Relaxed structures from a DFT study of these cases:
- C on O's site with added H near the interface of amorphous HfO2 on amorphous InGaZnO4
- C on O's site near the interface of amorphous HfO2 on amorphous InGaZnO4

They can include metastable forms and reference structures, such as a clean host or a free molecule. Learned potentials proposed many of the starting structures, and made any amorphous part.

A periodic cell (CGa20HHf40In20O159Zn20, charge +3), relaxed in r2SCAN:
261
Lattice="11 0 0 0 11 0 0 0 26.3517" pbc="T T T"
O 7.858 1.096 0.088
O 6.032 8.463 0.134
In 1.704 9.364 0.2
O 5.181 0.112 0.485
O 4.412 5.717 0.482
Ga 0.872 4.398 0.655
O 3.41 8.316 0.683
In 9.55 2.205 0.849
Zn 5.224 2.041 0.924
O 10.392 5.682 0.892
O 0.174 8.032 1.128
O 7.2 5.566 1.623
Zn 6.976 7.635 1.633
O 7.658 9.816 1.562
In 4.785 9.62 1.842
In 1.881 1.077 1.894
O 0.727 2.87 1.93
O 1.827 5.42 1.937
In 9.705 9.599 1.875
O 0.737 10.336 1.862
Zn 7.255 0.659 2.043
O 3.65 2.194 2.143
Ga 8.997 5.594 2.197
In 3.61 6.671 2.169
O 6.506 2.492 2.399
Ga 0.622 6.8 2.448
O 8.771 7.521 2.398
Zn 6.037 4.331 2.506
O 9.198 3.753 2.552
O 9.203 1.001 2.719
Zn 2.92 3.848 2.728
O 5.322 7.803 2.819
O 3.186 10.499 2.933
O 1.961 7.835 3.16
O 4.497 4.915 3.421
O 5.873 10.918 3.393
Zn 4.316 1.077 3.643
Ga 1.547 9.622 3.555
Zn 8.093 2.575 3.717
In 0.059 3.877 3.707
O 10.443 5.978 3.662
O 10.363 9.376 4
O 1.2 0.674 4.101
O 1.963 3.966 4.433
In 9.109 7.649 4.534
In 10.194 0.498 4.637
O 7.595 6.01 4.658
In 5.752 7.154 4.755
Ga 6.853 10.362 4.812
O 3.668 6.755 5.007
O 7.244 8.626 5.019
O 10.008 2.801 5.147
O 6.955 3.054 5.233
O 8.238 0.503 5.351
O 3.772 1.84 5.375
In 3.596 4.702 5.439
O 1.966 9.377 5.473
Ga 7.191 4.715 5.866
In 2.191 0.532 5.956
Zn 5.467 2.105 6.121
Ga 2.965 7.958 6.14
O 5.942 0.041 6.311
H 1.568 2.926 6.398
O 5.54 5.344 6.426
O 9.832 7.648 6.538
O 0.185 0.165 6.654
Ga 9.914 3.454 6.829
O 4.75 8.331 6.785
Zn 0.38 8.861 6.787
Ga 7.704 0.87 7.114
O 8.566 4.807 7.284
C 1.649 3.38 7.393
O 2.708 4.305 7.372
O 1.803 7.476 7.459
Ga 4.906 10.035 7.452
O 0.439 4.191 7.564
O 3.179 10.67 7.655
O 6.451 2.135 7.811
O 9.131 2.127 7.829
Ga 9.027 6.631 7.798
Zn 5.477 6.763 7.761
O 8.504 10.522 8.102
Zn 1.521 5.799 8.291
O 7.368 7.169 8.504
In 10.364 0.411 8.552
O 0.516 9.492 8.794
O 5.777 10.32 9.008
Zn 1.928 2.284 9.059
In 7.732 3.324 9.075
Ga 2.325 9.955 9.163
O 4.556 6.259 9.345
O 10.273 6.623 9.256
In 7.541 9.155 9.283
Zn 5.464 1.301 9.427
O 3.934 2.657 9.492
Ga 4.223 4.439 9.873
O 3.576 8.852 9.946
O 1.975 0.477 10.096
O 2.311 5.441 10.117
Ga 10.87 8.32 10.088
O 6.188 4.417 10.21
O 7.087 1.858 10.424
O 10.028 0.949 10.488
O 9.12 3.895 10.515
Ga 3.104 7.139 10.605
O 9.237 8.988 10.612
In 6.339 6.518 10.724
Ga 9.675 5.623 10.751
O 1.401 2.738 10.927
O 6.407 8.638 10.979
O 1.352 7.9 11.087
Ga 4.858 9.731 11.085
O 4.902 0.554 11.187
In 8.276 0.551 11.456
In 3.296 1.768 11.479
Zn 0.624 0.577 11.58
O 8.256 6.416 11.57
Ga 1.684 4.39 11.652
O 3.668 4.013 11.809
Zn 6.677 3.205 11.876
O 10.996 5.167 11.921
O 4.492 6.729 11.894
In 9.82 3.17 12.442
O 0.202 9.901 12.544
In 8.681 8.406 12.636
O 4.239 9.366 12.79
O 7.947 2.101 12.947
Ga 4.421 5.242 12.955
Ga 1.062 8.309 12.999
O 7.912 10.386 13.06
O 10.843 1.567 13.187
O 6.148 4.525 13.175
O 2.643 0.98 13.27
O 2.034 6.675 13.433
O 10.424 7.437 13.406
O 1.393 3.929 13.537
Zn 5.569 8.314 13.578
Zn 7.788 5.715 13.753
O 7.216 7.529 13.754
O 9.432 4.549 13.975
Zn 10.418 10.731 14.039
Hf 0.258 5.672 14.152
Zn 3.304 10.31 14.164
Hf 1.504 2.131 14.474
Hf 7.45 0.916 14.7
O 1.856 8.857 14.716
O 4.217 5.467 14.752
O 5.687 2.235 15.094
Hf 2.99 7.14 15.286
O 4.73 8.187 15.349
Hf 5.66 4.205 15.449
O 9.051 10.879 15.382
O 0.736 0.33 15.517
O 7.358 5.141 15.649
O 8.469 2.331 15.751
O 2.943 2.627 15.831
O 1.649 5.646 15.825
O 6.114 10.794 15.751
O 0.141 2.827 15.872
O 10.2 5.99 15.899
O 3.37 10.717 16.05
Hf 9.192 4.25 16.223
Hf 4.542 1.24 16.548
Hf 10.067 1.186 16.597
Hf 1.307 9.724 16.741
Hf 5.852 9.019 16.829
O 7.527 8.026 16.925
O 2.398 7.852 17.128
O 10.805 8.247 17.124
O 5.394 4.299 17.369
Hf 1.791 3.363 17.473
Hf 0.59 6.4 17.456
O 10.887 4.319 17.654
O 10.5 10.598 17.812
O 5.091 7.399 17.939
O 5.867 1.471 18.04
O 8.307 4.63 17.973
Hf 9.046 8.75 18.142
Hf 6.75 6.106 18.2
O 9.348 1.99 18.298
O 3.48 2.281 18.258
O 2.266 10.255 18.348
O 2.114 5.151 18.548
O 5.098 9.929 18.536
O 7.96 10.395 18.548
O 1.037 1.939 18.57
Hf 3.546 8.495 19.03
Hf 5.212 3.211 19.169
O 8.119 7.197 19.217
Hf 9.829 3.796 19.326
O 10.591 6.123 19.321
Hf 9.671 0.422 19.639
Hf 2.563 0.84 19.674
O 5.857 5.284 19.742
O 1.669 7.773 19.683
Hf 6.316 0.257 19.754
O 9.99 8.934 19.974
O 6.847 2.505 20.157
O 4.561 1.284 20.368
Hf 1.392 5.768 20.38
O 0.518 0.178 20.601
O 8.651 4.802 20.571
O 2.993 9.93 20.613
O 0.445 4.023 20.704
O 4.266 7.6 20.671
O 9.7 2.203 20.751
O 4.152 3.841 20.793
O 8.111 0.179 20.914
Hf 9.268 6.729 20.927
Hf 0.806 9.129 21.037
O 2.271 1.999 21.36
O 5.979 9.945 21.446
Hf 4.673 5.725 21.602
Hf 7.505 3.563 21.721
O 0.178 7.038 21.751
Hf 0.385 2.229 21.859
O 7.892 7.865 21.856
O 2.552 5.935 21.997
Hf 4.113 2.344 22.316
O 6.516 5.23 22.306
Hf 4.18 9.239 22.254
Hf 7.885 9.812 22.399
O 2.084 8.698 22.606
O 10.054 9.579 22.573
O 4.026 0.238 22.836
O 6.148 2.429 22.868
O 8.972 5.722 22.88
O 5.083 7.419 23.1
O 8.695 2.934 23.23
O 4.156 4.304 23.217
O 0.613 0.832 23.454
O 0.411 3.415 23.494
Hf 7.243 6.771 23.544
Hf 1.548 6.971 23.451
O 8.501 0.162 24.022
O 7.236 8.799 24.128
O 3.244 2.127 24.284
Hf 9.715 4.432 24.291
Hf 10.382 10.454 24.361
O 3.943 9.289 24.518
O 6.11 0.333 24.583
Hf 7.292 2.028 24.566
O 0.104 6.042 24.603
O 2.963 6.369 24.735
Hf 4.115 0.264 24.856
O 5.874 5.877 24.878
O 0.601 8.661 24.873
Hf 1.209 2.098 24.988
Hf 4.035 4.383 25.18
O 8.465 6.405 25.284
Hf 4.584 7.464 25.311
O 8.268 3.627 25.596
O 5.584 3.074 25.688
Hf 10.154 7.321 25.837
Hf 7.264 10.056 25.794
O 10.791 0.852 25.925
O 10.754 3.404 25.888
O 9.293 9.293 25.905
O 2.286 3.714 26.01
O 2.379 0.408 26.127
Zn 7.006 4.983 26.142

A periodic cell (CGa20HHf40In20O159Zn20, charge +4, net moment 1 μB), relaxed in r2SCAN:
261
Lattice="11 0 0 0 11 0 0 0 26.3517" pbc="T T T"
O 7.814 1.107 0.071
O 6.019 8.437 0.125
In 1.743 9.355 0.203
O 5.202 0.041 0.421
Ga 0.808 4.429 0.675
O 3.427 8.228 0.695
In 9.5 2.222 0.822
O 4.417 5.218 0.836
Zn 5.324 1.952 0.879
O 10.377 5.719 0.891
O 0.194 8.052 1.103
O 7.229 5.65 1.619
O 7.632 9.822 1.553
Zn 7.016 7.707 1.653
Zn 3.251 3.944 1.837
In 4.782 9.619 1.843
O 0.76 10.346 1.848
In 1.875 1.089 1.907
In 9.707 9.656 1.856
O 0.754 2.896 1.958
Zn 7.284 0.676 2.066
O 3.687 2.12 2.055
O 1.772 5.384 2.057
Zn 5.905 4.401 2.228
Ga 8.993 5.63 2.233
O 6.541 2.566 2.318
In 3.589 6.686 2.333
Ga 0.585 6.832 2.439
O 8.821 7.577 2.412
O 9.21 3.768 2.5
O 9.228 0.959 2.655
O 5.345 7.812 2.827
O 3.191 10.5 2.932
O 1.922 7.85 3.175
O 4.395 4.754 3.385
O 5.862 10.983 3.364
Zn 4.287 1.127 3.643
Ga 1.534 9.648 3.559
Zn 8.042 2.699 3.678
In 0.094 3.899 3.666
O 10.43 5.974 3.655
O 10.409 9.417 3.981
O 1.215 0.757 4.1
In 9.143 7.709 4.544
In 10.186 0.534 4.609
O 7.621 6.087 4.662
In 5.804 7.266 4.8
Ga 6.845 10.44 4.789
O 3.712 6.759 4.88
O 7.29 8.719 5
O 9.963 2.814 5.055
O 1.611 4.262 5.131
O 6.932 3.109 5.222
O 8.226 0.56 5.341
O 3.739 1.97 5.348
In 3.775 4.66 5.314
O 2.024 9.413 5.439
Ga 7.192 4.773 5.838
In 2.18 0.547 5.974
Ga 2.959 7.926 6.044
Zn 5.462 2.116 6.117
O 5.892 0.074 6.27
O 5.555 5.409 6.401
C 1.521 3.906 6.467
O 9.84 7.693 6.543
O 0.148 0.079 6.59
H 1.467 2.797 6.562
Ga 9.836 3.499 6.726
O 4.757 8.325 6.714
Zn 0.388 8.921 6.791
Ga 7.728 0.888 7.117
O 0.392 4.432 7.138
O 2.633 4.393 7.12
O 8.537 4.839 7.265
O 1.823 7.499 7.399
Ga 4.896 10.029 7.417
O 3.181 10.687 7.68
O 6.459 2.138 7.797
O 9.15 2.182 7.79
Ga 9.045 6.648 7.786
Zn 5.474 6.794 7.772
O 8.547 10.588 8.136
Zn 1.552 5.824 8.261
In 10.437 0.508 8.536
O 7.378 7.186 8.486
O 0.541 9.508 8.805
O 5.798 10.31 8.954
Zn 1.952 2.081 9.13
In 7.738 3.329 9.066
O 10.298 6.607 9.238
Ga 2.351 9.905 9.181
O 4.552 6.218 9.319
In 7.57 9.172 9.26
Zn 5.47 1.282 9.398
O 3.881 2.636 9.39
Ga 4.237 4.398 9.861
O 3.629 8.798 9.914
O 2.306 5.406 10.067
Ga 10.887 8.317 10.075
O 6.186 4.396 10.197
O 2.08 0.334 10.277
O 7.093 1.853 10.403
O 10.031 0.946 10.512
O 9.151 3.881 10.481
Ga 3.117 7.105 10.586
O 9.248 8.958 10.601
Ga 9.696 5.61 10.74
In 6.352 6.512 10.704
O 1.415 2.684 10.918
O 6.425 8.632 10.952
O 1.376 7.889 11.074
Ga 4.87 9.707 11.078
O 4.946 0.537 11.166
In 8.26 0.521 11.439
In 3.327 1.718 11.525
Zn 0.605 0.491 11.595
Ga 1.694 4.349 11.613
O 8.265 6.384 11.556
O 3.685 3.974 11.767
Zn 6.687 3.177 11.87
O 0.021 5.132 11.898
O 4.499 6.692 11.867
In 9.839 3.118 12.403
In 8.713 8.391 12.629
O 0.155 9.838 12.567
O 4.267 9.345 12.786
O 7.96 2.075 12.935
Ga 4.428 5.21 12.934
Ga 1.069 8.269 12.998
O 7.93 10.367 13.064
O 10.873 1.533 13.19
O 6.153 4.496 13.161
O 2.706 0.959 13.326
O 2.053 6.648 13.43
O 10.439 7.376 13.384
O 1.435 3.897 13.508
Zn 5.602 8.3 13.578
Zn 7.817 5.684 13.71
O 7.243 7.503 13.735
O 9.46 4.504 13.949
Hf 0.279 5.625 14.132
Zn 10.413 10.71 14.058
Zn 3.331 10.263 14.181
Hf 1.517 2.111 14.469
Hf 7.464 0.9 14.696
O 4.227 5.444 14.731
O 1.864 8.83 14.715
O 5.702 2.222 15.091
Hf 3 7.11 15.283
O 4.739 8.166 15.341
Hf 5.678 4.193 15.433
O 9.054 10.865 15.404
O 0.743 0.309 15.527
O 7.38 5.121 15.611
O 8.488 2.318 15.745
O 6.119 10.783 15.747
O 2.955 2.612 15.831
O 1.667 5.609 15.829
O 0.162 2.819 15.871
O 10.22 5.969 15.876
O 3.387 10.681 16.067
Hf 9.197 4.241 16.206
Hf 4.543 1.227 16.534
Hf 10.082 1.181 16.604
Hf 1.308 9.702 16.738
Hf 5.843 9.016 16.825
O 7.519 8.021 16.939
O 2.395 7.832 17.128
O 10.799 8.234 17.127
O 5.417 4.317 17.361
Hf 0.589 6.383 17.443
Hf 1.794 3.361 17.457
O 10.888 4.314 17.651
O 10.489 10.587 17.831
O 5.081 7.398 17.942
O 5.863 1.471 18.03
O 8.313 4.648 17.961
Hf 9.047 8.752 18.148
Hf 6.756 6.115 18.198
O 9.35 2.001 18.295
O 3.48 2.284 18.252
O 2.259 10.238 18.352
O 1.038 1.922 18.546
O 5.096 9.928 18.541
O 2.111 5.146 18.552
O 7.96 10.398 18.565
Hf 3.541 8.491 19.018
Hf 5.213 3.216 19.143
O 8.116 7.204 19.228
Hf 9.823 3.818 19.322
O 10.599 6.116 19.328
Hf 9.657 0.441 19.637
Hf 6.312 0.263 19.744
Hf 2.549 0.845 19.651
O 1.675 7.77 19.703
O 5.87 5.289 19.752
O 9.989 8.881 19.996
O 6.848 2.518 20.136
O 4.555 1.298 20.359
Hf 1.395 5.763 20.381
O 0.497 0.177 20.607
O 8.649 4.828 20.574
O 2.977 9.939 20.618
O 9.689 2.22 20.746
O 0.441 4.022 20.713
O 4.271 7.615 20.672
O 4.131 3.861 20.759
O 8.104 0.186 20.923
Hf 9.279 6.759 20.926
Hf 0.804 9.122 21.046
O 2.255 2.004 21.339
O 5.968 9.96 21.448
Hf 4.677 5.732 21.568
Hf 7.499 3.579 21.697
O 0.19 7.03 21.779
Hf 0.374 2.227 21.852
O 7.881 7.868 21.881
O 2.562 5.932 22.012
Hf 4.167 9.275 22.223
Hf 4.099 2.364 22.27
O 6.5 5.242 22.333
Hf 7.873 9.829 22.409
O 2.09 8.683 22.616
O 10.041 9.575 22.588
O 3.992 0.28 22.821
O 6.137 2.437 22.827
O 8.962 5.735 22.889
O 5.063 7.437 23.107
O 8.692 2.94 23.202
O 4.166 4.319 23.186
O 0.61 0.842 23.466
O 0.411 3.418 23.498
Hf 7.229 6.78 23.537
Hf 1.575 6.953 23.464
O 8.498 0.162 24.022
O 7.184 8.803 24.13
O 3.22 2.199 24.276
Hf 9.72 4.431 24.257
Hf 10.381 10.457 24.366
O 6.107 0.325 24.523
Hf 7.272 2.031 24.526
O 3.922 9.349 24.496
O 0.107 6.047 24.604
Hf 4.114 0.338 24.83
O 2.998 6.361 24.842
O 0.61 8.673 24.877
Hf 1.19 2.103 24.998
O 5.783 5.875 24.984
Hf 4.071 4.339 25.135
Hf 4.585 7.579 25.222
O 8.445 6.455 25.273
O 5.556 2.961 25.594
O 8.25 3.646 25.562
Hf 10.159 7.351 25.826
Hf 7.23 10.069 25.786
O 10.77 0.873 25.933
O 10.743 3.42 25.892
O 9.281 9.308 25.904
O 2.376 0.412 26.099
O 2.295 3.725 26.102
Zn 7.12 5.093 26.127

A periodic cell (CGa20HHf40In20O159Zn20, charge +4, net moment 1 μB), relaxed in r2SCAN:
261
Lattice="11 0 0 0 11 0 0 0 26.3517" pbc="T T T"
O 7.79 1.077 0.046
O 6.002 8.445 0.093
In 1.709 9.365 0.222
O 5.127 0.085 0.453
Ga 0.881 4.397 0.685
O 3.423 8.278 0.654
In 9.474 2.217 0.758
O 4.435 5.259 0.757
Zn 5.149 1.997 0.878
O 10.397 5.693 0.908
O 0.188 8.058 1.123
O 7.578 9.802 1.539
O 7.243 5.62 1.615
Zn 7.011 7.685 1.602
In 1.907 1.091 1.845
In 9.674 9.627 1.81
O 1.83 5.464 1.949
In 4.779 9.632 1.857
O 0.748 10.376 1.885
Zn 7.228 0.695 2.019
O 0.801 2.91 2.005
Zn 5.733 4.435 2.023
O 3.653 2.202 2.185
O 6.466 2.608 2.22
Ga 9.009 5.616 2.234
In 3.601 6.691 2.15
O 9.229 0.865 2.447
O 8.805 7.555 2.397
Ga 0.622 6.84 2.459
O 9.226 3.748 2.592
Zn 2.955 3.892 2.75
O 5.33 7.803 2.759
O 3.169 10.507 2.984
O 1.942 7.887 3.19
O 5.898 10.982 3.398
O 4.571 5.013 3.483
Zn 7.76 3.024 3.569
Ga 1.479 9.651 3.619
Zn 4.283 1.062 3.686
O 10.466 5.991 3.671
In 0.101 3.919 3.768
O 10.343 9.402 3.977
O 1.143 0.57 4.281
In 10.079 0.593 4.318
O 2.032 4.034 4.495
In 9.109 7.667 4.534
O 7.716 5.937 4.643
In 5.823 7.015 4.628
Ga 6.859 10.335 4.808
O 3.707 6.911 5.006
O 7.21 8.581 4.972
O 10.217 2.649 5.158
O 6.961 3.076 5.269
O 8.304 0.415 5.35
O 3.784 1.784 5.428
In 3.68 4.867 5.409
O 1.835 9.367 5.653
Ga 7.295 4.72 5.955
In 2.219 0.515 6.058
Zn 5.489 2.095 6.134
Ga 3.032 8.022 6.237
O 5.998 0.029 6.324
O 5.612 5.452 6.367
H 2.057 3.002 6.474
O 9.783 7.562 6.561
Zn 0.408 8.503 6.846
Ga 10.558 2.718 6.916
O 4.748 8.388 6.918
Ga 7.769 0.859 7.1
C 1.968 3.651 7.346
O 2.892 4.589 7.425
O 0.731 1.276 7.484
O 8.434 4.828 7.457
O 1.886 7.413 7.544
Ga 4.965 10.085 7.52
O 0.672 4.119 7.559
O 3.234 10.717 7.742
O 6.511 2.129 7.791
Zn 5.505 6.794 7.77
O 9.172 2.052 7.885
Ga 8.979 6.564 7.85
O 8.598 10.464 8.043
Zn 1.402 5.861 8.504
O 7.367 7.211 8.572
O 0.531 9.486 8.707
In 10.333 0.327 8.817
Zn 1.992 2.165 9.034
In 7.806 3.386 9.005
O 5.864 10.391 9.052
O 10.36 6.578 9.246
Ga 2.353 9.93 9.203
In 7.585 9.179 9.293
Zn 5.515 1.369 9.424
O 3.939 2.666 9.423
O 4.583 6.278 9.365
Ga 4.268 4.447 9.873
O 3.65 8.871 9.961
Ga 10.914 8.303 10.066
O 1.944 0.398 10.185
O 6.208 4.436 10.201
O 2.346 5.465 10.181
O 7.136 1.924 10.389
O 9.133 3.898 10.543
Ga 3.181 7.159 10.624
O 9.308 9.005 10.572
O 9.989 0.974 10.696
In 6.382 6.548 10.714
O 1.435 2.747 10.847
Ga 9.714 5.609 10.786
O 6.465 8.684 11.008
O 1.405 7.963 11.067
Ga 4.916 9.776 11.101
O 4.954 0.609 11.2
In 8.145 0.567 11.513
In 3.304 1.763 11.477
O 8.306 6.466 11.533
Zn 0.646 0.513 11.711
Ga 1.721 4.365 11.655
Zn 6.716 3.264 11.845
O 3.722 3.986 11.794
O 0.041 5.143 11.929
O 4.546 6.742 11.919
In 9.809 3.112 12.431
In 8.747 8.423 12.628
O 0.122 9.838 12.606
O 4.3 9.395 12.796
Ga 4.462 5.232 12.947
O 7.903 2.109 12.982
Ga 1.066 8.28 13.017
O 7.944 10.38 13.119
O 2.577 0.917 13.215
O 6.191 4.545 13.185
O 10.838 1.559 13.256
O 2.058 6.656 13.426
O 10.447 7.374 13.391
O 1.451 3.89 13.519
Zn 5.617 8.312 13.576
O 7.274 7.54 13.74
Zn 7.832 5.73 13.77
O 9.451 4.524 13.961
Hf 0.287 5.625 14.143
Zn 10.371 10.72 14.089
Zn 3.318 10.287 14.162
Hf 1.522 2.103 14.484
Hf 7.459 0.926 14.745
O 4.228 5.445 14.743
O 1.872 8.835 14.713
O 5.704 2.233 15.11
Hf 3.009 7.114 15.283
O 4.745 8.169 15.334
Hf 5.684 4.205 15.444
O 0.739 0.313 15.534
O 9.044 10.883 15.459
O 7.375 5.157 15.658
O 8.5 2.341 15.773
O 2.97 2.615 15.817
O 1.673 5.612 15.832
O 6.109 10.793 15.763
O 0.179 2.835 15.867
O 10.227 5.982 15.884
O 3.369 10.71 16.037
Hf 9.2 4.26 16.222
Hf 4.544 1.23 16.543
Hf 10.102 1.199 16.634
Hf 1.305 9.705 16.734
Hf 5.849 9.012 16.823
O 7.528 8.028 16.927
O 2.401 7.834 17.122
O 10.806 8.237 17.126
Hf 1.8 3.369 17.448
O 5.407 4.312 17.366
Hf 0.599 6.389 17.453
O 10.887 4.312 17.655
O 10.489 10.586 17.84
O 5.088 7.393 17.933
O 5.866 1.473 18.034
O 8.315 4.636 17.977
Hf 9.047 8.754 18.139
O 3.477 2.287 18.248
Hf 6.756 6.105 18.195
O 9.345 1.994 18.319
O 2.267 10.237 18.336
O 1.035 1.907 18.501
O 5.087 9.927 18.528
O 2.114 5.147 18.55
O 7.954 10.392 18.571
Hf 3.539 8.482 19.01
Hf 5.21 3.214 19.151
O 8.122 7.196 19.212
Hf 9.823 3.813 19.33
O 10.599 6.106 19.328
Hf 9.643 0.429 19.648
Hf 2.547 0.84 19.641
Hf 6.305 0.259 19.745
O 5.868 5.28 19.747
O 1.664 7.761 19.683
O 9.983 8.88 19.989
O 6.842 2.505 20.139
O 4.548 1.29 20.347
Hf 1.397 5.756 20.385
O 0.493 0.176 20.595
O 8.645 4.817 20.578
O 2.968 9.929 20.602
O 0.449 4.009 20.7
O 4.255 7.596 20.658
O 9.673 2.217 20.766
O 4.123 3.856 20.761
O 8.093 0.183 20.931
Hf 9.279 6.747 20.918
Hf 0.799 9.115 21.035
O 2.252 1.998 21.321
O 5.965 9.939 21.433
Hf 4.674 5.717 21.577
Hf 7.503 3.555 21.703
Hf 0.372 2.21 21.843
O 0.19 7.021 21.77
O 7.875 7.849 21.86
O 2.558 5.925 22.017
Hf 4.16 9.265 22.207
Hf 4.09 2.359 22.274
O 6.503 5.219 22.323
Hf 7.867 9.805 22.398
O 2.078 8.68 22.605
O 10.039 9.557 22.57
O 3.999 0.262 22.796
O 6.124 2.412 22.819
O 8.974 5.718 22.884
O 5.061 7.426 23.082
O 8.658 2.937 23.241
O 4.159 4.306 23.202
O 0.599 0.82 23.437
O 0.375 3.402 23.489
Hf 7.244 6.754 23.525
Hf 1.572 6.952 23.464
O 8.485 0.128 24.017
O 7.195 8.772 24.119
O 3.193 2.144 24.24
Hf 9.711 4.423 24.277
Hf 10.376 10.442 24.347
O 6.087 0.293 24.531
Hf 7.228 2.02 24.541
O 3.915 9.333 24.459
O 0.116 6.032 24.603
Hf 4.098 0.313 24.811
O 2.998 6.367 24.837
O 5.826 5.891 24.947
O 0.606 8.661 24.884
Hf 1.178 2.105 24.972
Hf 4.032 4.343 25.169
Hf 4.6 7.57 25.183
O 8.476 6.414 25.266
O 5.518 2.941 25.582
O 8.246 3.613 25.607
Hf 10.176 7.315 25.84
Hf 7.237 10.047 25.771
O 10.764 0.86 25.901
O 10.745 3.419 25.913
O 9.278 9.281 25.908
O 2.256 3.701 25.988
O 2.368 0.412 26.112
Zn 7.125 5.094 26.116
